Calculated properties

Q: What does rev-vdW-DF2 give for gaseous La2(OtBu)2(C5H5)4 in the saturated vapor over solid La2(OtBu)2(C5H5)4 (molecular crystal, P21/c symmetry, primitive-cell Z = 2, hypothetical structure with the Er analogue as template) (remark: this method missed its lab check on differences between like compounds; melting and decomposition are ignored; this method overstates metal-organics' vapor pressures, on average over tenfold; a very soft mode may overstate the entropy and pressure; this functional's sublimation energies depend on the pseudopotentials)?
A: The mole fraction (at the temperature where the vapor pressure is 1 Torr) is 0.58.